Computed values

- ZrPtZnIn, (110) film, about 9 Å thick, with Al for the outermost In: PBEsol valence band maximum below the vacuum level 4.4 eV
- fluorite-type PtAl2 (space group Fm-3m), Zn substituting for Pt, 12.5% Zn: HSE06 density of electronic states g(E) within roughly 0.4 eV on either side of the Fermi level 0.325 states/eV per atom
- Ba$_3$Sr$_4$O$_7$ (space group Immm): CAM-B3LYP computed largest E$_g$ near the Fermi energy 7.048 eV, computed highest occupied to lowest unoccupied eigenvalue gap 7.048 eV
- ThRuSi3 (space group I4mm), (100) surface, 8.4 Å film: PBEsol work function 4.1 eV
- Hf3Zr2S8Te2 (space group P-3m1), neutral S-on-Te antisite, 45-atom cell, from the pure elements: rVV10 formation energy E$_f$ -1.3 eV
- Pb$_8$Se$_3$Te$_2$S$_3$ (space group P2/m): r2SCAN (remark: doubtful: two programs disagree under PBEsol) real part of the complex refractive index at 589 nm 5.667
- CaCu$_2$Al (space group P6$_3$/mmc), (10$\bar{1}$0) face, thickness t = 3.6 Å: r2SCAN E$_{surf}$ 1.5 J m-2
- SnO$_2$ (stannic oxide) (space group C2/m): MACE-MPA-0 (machine-learned potential) isotropic shear modulus μ (Hill approximation) 54.69 GPa, VRH-averaged elastic modulus E 143.5 GPa, Poisson's ratio (Hill) 0.312, longitudinal sound velocity v$_l$ (polycrystalline) 5.641 km s⁻¹, isotropic aggregate V$_S$ 2.949 km s⁻¹, Debye temperature from elastic constants 414.9 K [experiment: SnO2 (P42/mnm): shear modulus = 98 GPa (polycrystal, 293 K), Young's modulus = 230 GPa (typical, dense ceramic); SnO2 (cassiterite, P42/mnm): transverse speed of sound = 3.4 km/s (mean value for mineral); SnO2 (rutile, P42/mnm): Poisson's ratio = 0.294 (298 K, Hill average from single-crystal constants, ultrasonic pulse), longitudinal speed of sound = 7.14 km/s (polycrystal), Debye temperature = 554.8 K (298 K, from elastic constants, Hill average of measured single-crystal constants)]
- Ag$_2$InNiF$_8$ (space group P2/m), neutral F-site vacancy (VF) (next to 1 In and 1 Ni), 24-atom simulation cell: rVV10 density of electronic states g(E) within roughly 0.4 eV on either side of the Fermi level 0.418 states/eV per atom, spin polarisation in the vicinity of the Fermi level -6.79 %, net μ$_{spin}$ per cell 3.72 μB, largest atomic spin magnetic moment 1.682 μB
- MgSc4C2S (space group P-6m2), (11-20) surface, 6.7 Å film: PBEsol work function 3.0 eV
- RbFeO$_6$I (space group P312), (11$\bar{2}$0) face, thickness t = 10.1 Å: HSE06 valence band maximum below the vacuum level 8.0 eV
- ScNiAlO$_4$ (space group Imma), neutral Ni-site vacancy (VNi), 28-atom simulation cell: DD-r²SCANH (remark: not the ground state; doubtful: the k-mesh, or the interpolation on it, may be too coarse) computed highest occupied to lowest unoccupied eigenvalue gap 0.603 eV
- Hf$_3$Ti$_3$CoSb$_2$ (space group P$\bar{6}$2m): r2SCAN enthalpy of formation -0.5 eV atom⁻¹
- Ca$_6$Pt$_5$Ag (space group Cmmm), (010) face, thickness t = 7.3 Å: PBEsol E$_{surf}$ 0.9 J m-2
- Au$_3$In$_5$Sn, (010)-oriented film, thickness ≈ 14 Å, indexed as {110} in the underlying cubic cell, Sb substituted for the outermost In: LDA (remark: doubtful) density of electronic states g(E) within roughly 0.2 eV on either side of the Fermi level 0.377 states/eV per atom
- HfTi$_9$Ge$_6$ (space group P312), Al dopant on a Ge site (AlGe), 1 in every 12 substituted: r2SCAN cell parameter a 7.609 angstrom, c 5.271 angstrom, ⟨d⟩ from the doped site to its 11 NNs 2.791 angstrom, volume change per atom 0.385 %
- Ba2Mn2Al5In (space group I4/mmm): r2SCAN enthalpy of formation -0.1 eV atom⁻¹
- ScMnRuSi$_2$ (space group I$\bar{4}$m2), neutral antisite Si on the Sc sublattice (SiSc), 25-atom simulation cell: r2SCAN density of electronic states g(E) within roughly 0.4 eV on either side of the Fermi level 0.400 states/eV per atom, spin polarisation in the vicinity of the Fermi level 8.75 %, net μ$_{spin}$ per cell 14.62 μB, largest atomic spin magnetic moment 3.036 μB
- Zn$_2$Ge$_2$P$_3$Sb (space group C2): r2SCAN enthalpy of formation -0.2 eV atom⁻¹
- HfSiC$_2$ (space group P6$_3$mc), B dopant on a Si site (BSi) (site 2 of 2), 1 in every 12 substituted: HSE06 (remark: doubtful: it includes the strain energy of another functional's geometry) substitution energy E$_{sub}$ 3.8 eV
- RbGeSbBr6 (space group P312), neutral Li interstitial, 27-atom cell: PBEsol (remark: doubtful: the cell's symmetry or starting geometry may have kept it from a lower structure) computed largest E$_g$ near the Fermi energy 2.153 eV, computed highest occupied to lowest unoccupied eigenvalue gap 0.247 eV
- ZrIr$_5$P (space group P4/mmm), Hf dopant on a Zr site (HfZr), 1 in every 4 substituted: PBEsol density of electronic states g(E) within roughly 0.4 eV on either side of the Fermi level 0.594 states/eV per atom
- Mg$_2$CdS$_2$Se (space group Cmc2$_1$), Sb dopant on a Mg site (SbMg), 1 in every 12 substituted: HSE06 cell parameter a 12.48 angstrom, b 7.168 angstrom, c 6.744 angstrom, ⟨d⟩ from the doped site to its 4 NNs 2.794 angstrom, volume change per atom 1.847 %
- Mg$_5$Hf$_3$ (space group P4/mmm), (110) face, thickness t = 8.8 Å: HSE06 density of electronic states g(E) within roughly 0.2 eV on either side of the Fermi level 0.529 states/eV per atom
- Sc3Au3ZnSn2 (space group Amm2): PET-MAD-S 1.6 (machine-learned potential) enthalpy of formation -0.7 eV atom⁻¹
- TiW$_2$MoAl$_{12}$ (space group Pmm2), neutral Al-site vacancy (VAl) (site 7 of 8), 32-atom simulation cell: r2SCAN density of electronic states g(E) within roughly 0.4 eV on either side of the Fermi level 0.266 states/eV per atom
- Ca2In8Ga (space group Cmmm), Cd substituting for In (site 3 of 3), 1 in 24: r²SCAN+D3(BJ)-ATM substitution energy E$_{sub}$ 0.0 eV
- Ca$_3$W$_2$N$_6$ (space group I4/mmm), (101) face, thickness t = 7.6 Å: PBEsol computed energy gap 1.0 eV
- MgSc$_3$In$_2$, (110)-oriented film, thickness of about 8 Å, with substitution of the outermost In by Tl: HSEsol density of electronic states g(E) within roughly 0.2 eV on either side of the Fermi level 0.849 states/eV per atom
- BiIn$_2$GaS$_6$ (space group P2$_1$/m), (010) face, thickness t = 7.6 Å: HISS+SOC (remark: doubtful: it includes the strain energy of another functional's geometry) E$_{surf}$ 0.3 J m-2
- BaCoGa$_6$ (space group P4/mmm), Zn dopant on a Ga site (ZnGa) (next to 5 Ga), 4.17% Zn doping: r²SCAN+rVV10 density of electronic states g(E) within roughly 0.4 eV on either side of the Fermi level 0.498 states/eV per atom
- NiAs-type BaO (space group P63/mmc), (11-20) surface, 11.2 Å film: HSE06 valence band maximum below the vacuum level 2.7 eV [experiment: BaO (Fm-3m): ionisation energy = 5 eV (photoemission threshold)]